Computed values

LDA gives La/W co-substituted Pca2₁ Hf0.5Zr0.5O2 (La on 12.5% of cation sites, W on 6.25% of cation sites) (stress-free, one quasi-random Hf13Zr13La4W2O64 cell, single domain, axis 1 the long one and 3 along the polarization as counted from fluorite) (remark: not checked against measurements) a C11 of 307 GPa, a C22 of 341 GPa, a C33 of 350 GPa, a C23 of 139 GPa, a C13 of 119 GPa and a C12 of 127 GPa. r2SCAN+rVV10 predicts that the reaction HF(g) → HF(surface, split or whole) on initially bare (110)-oriented rutile TiO2 after a surface uptake of 1.7 × 10¹⁴ HF/cm² (1.15 nm² cell) (remark: not checked against measurements; a rebuilt layer, which a real surface needn't reach; sensitive to the slab's thickness) has a ΔEr averaged over coverage from 0 to this value of -1.69 eV and a mean ΔE_rxn from 0.9 nm⁻² up to this coverage of -1.67 eV. optB88-vdW//rev-vdW-DF2 gives cleavage of hydrogen from surface-bound SiHOH, with SiOH and H both staying adsorbed, on Mo3Si(110) terminated by silicon (remark: not checked against measurements) an energy of reaction with all species adsorbed separately of 0.33 eV. r2SCAN+rVV10 gives tetragonal (P42/nmc) Hf0.5Zr0.5O2 with S on 3.12% of the anion sites (stress-free, one quasi-random Hf16Zr16O62S2 cell) (remark: this method missed its lab check; the tetragonal cell is distorted, and is tetragonal only on average) an energy difference from the polar Pca2_1 phase, E − E(Pca2_1) of 53.0 meV per formula unit. LAK on r2SCAN geometries gives a Ga atom (bonded to 5 O; 2.41 Å from the defect) at interstitial H (charge +1; as a hydroxyl; nearest metals Ga at 2.4 Å, In at 2.5 Å, In at 2.7 Å, In at 2.9 Å and In at 3.0 Å) in am-InGaZnO4 (remark: such values missed their lab check; a learned potential made the glass) a ⁷¹Ga NMR quadrupolar coupling parameter C_Q of 15.0 MHz. PBEsol on r2SCAN geometries gives Si-for-Ta substitution in amorphous Ta75Si25 (mean over sites) (remark: not checked against measurements; a learned potential made the glass) a substitutional formation energy referenced to bulk Si and bulk Ta of -0.27 eV. r2SCAN+rVV10 predicts that a gain peak (mostly the O-H stretch of weakly hydrogen-bonded OH bonded to Si) in the infrared difference spectrum (after less before, reacting groups only, field normal to the surface, 20 cm-1 line width) of the step O-H* + SiMe3Cl → O-SiMe2Cl* + CH4 on SiO2 (amorphous, surface OH: 4.1 nm⁻²) (1.5 nm² cell) (remark: such values missed their lab check in r2SCAN+rVV10; one small patch, and a learned potential made the glass; the product may have lower forms) has a band position (harmonic approximation) of 3583 1/cm. transition-state theory with Eckart tunneling on ωB97M-V//ωB97X-D3(BJ) predicts that the gas-phase reaction HfI4 + cyclo[OSiH2OSiH2] → Hf(OSiH2OSiH2I)I3 (second reactant: a molecular model of a siloxane ring of two Si; surface modeled: silica) (remark: not checked against measurements; overstated, as the saddle lies below the reactants) has a log10 k_HPL at 100 °C (k in cm³/molecule/s) of -9.6, a log10 k_HPL at 200 °C (k in cm³/molecule/s) of -9.9, a log10 k_HPL at 300 °C (k in cm³/molecule/s) of -10.4 and a log10 k_HPL at 400 °C (k in cm³/molecule/s) of -10.9. r²SCAN gives Sn-alloyed polar Pca2₁ HfO2 with Sn on 6.25% of cation sites (stress-free, one quasi-random Hf30Sn2O64 cell, uniform polarization reversal with oxygen crossing the cation planes, through Pbcm) (remark: not checked against measurements) a transition-state energy for polarization switching, relative to the initial polar state of 180.7 meV per formula unit, a total energy change on polarization reversal with the dopant configuration frozen of 0.1 meV per formula unit and a switched charge density along c divided by two (Ps) of 71.2 μC cm⁻². DD-r2SCAN predicts that the vacancy-H pair (V_Ga–H_i) in CuAu-type GaInAs2 (an ordered alloy, in its lowest form at each charge) (remark: not checked against measurements) has a (-/2-) CTL above the VBM of 0.34 eV, a shift per unit pressure of the (-1/-2) defect level measured from the valence band edge, ET − EV of -10 meV/GPa and a linear pressure coefficient of E_CBM − ε(-1/-2) of 109 meV/GPa. scalar-relativistic r2SCAN predicts that a neutral Sb atom interacting with a neutral Xe atom in vacuum (lowest electronic state found) has a highest occupied molecular orbital (HOMO) energy at r = 3.75 Å of -5.53 eV and a highest occupied molecular orbital (HOMO) energy at r = 4 Å of -5.67 eV. r²SCAN predicts that F_O in amorphous In-Ga-Zn-O (In:Ga:Zn = 3:2:1) (charge +1, as a fluoride ion, with F bonded to Ga at 1.91 Å, In at 2.21 Å) (remark: a learned potential made the glass) has a highest harmonic vibrational frequency of the defect atoms (host fixed) of 435 1/cm and a Bader charge on that F atom of -0.80 e. ωB97M-V/C-PCM//B3LYP-D4 predicts that the aqueous cleavage of the Ge-Si bond of GeH-Si at a corner of a ten-atom cage cut from silicon and capped with H, as on a (111) face, with Si elsewhere (a cluster model of SiGe) by HF2⁻ (3 further explicit waters, etchant at 1 mol/L, direct path with no adduct) (remark: this method missed its lab check; the change with temperature is unreliable; ωB97M-V's barriers for Ge and SiGe are far above those from measured etch rates) has a log10 k (Eyring, per bond, k in s⁻¹, 80 °C, 1 M etchant) of -14.6. HSE06 gives substitutional defect Fe_Hf in an unsupported 1T-HfS2 sheet one monolayer thick a lowest-energy charge state for a mid-gap Fermi level of -1 e, a maximum stable charge state of 1 e and a minimum stable charge state of -2 e. Experimentally, ZrAl3 (phase not stated) has a work function of 3.31 eV (1400 K, approximate). optB88-vdW//rev-vdW-DF2 gives the zirconium trialuminide (103) surface (I4/mmm, no. 139) (outer planes as cut: Al/Al/Al/Al at depths of 0.0/0.4/0.8/1.2 Å, number 2 by rising energy of 2 such terminations, which differ deeper down, axes: 4.0 × 4.0 × 17.3 Å) (remark: not checked against measurements) an E_vac − EF of 4.26 eV. HSE06-D3//r2SCAN+rVV10 gives SOCl2 adsorbed on bare Si(100), with buckled dimers (p(2×2)) (coverage 0.85 per nm², reacted: split into SO (on Si) and 2 × Cl (on Si), 2 S-Cl bonds opened) (remark: the same calculation in r2SCAN+rVV10 missed its lab check; other products may be lower) a ΔE_ads, reactive, from the gas phase (exothermic < 0) of -6.93 eV.